{"compound": "monoclinic BiNa7O6", "space_group": "C2/m", "method": "r²SCAN", "Bi–O nearest-neighbor distance [Å]": 2.15, "Na–O nearest-neighbor distance [Å]": 2.29}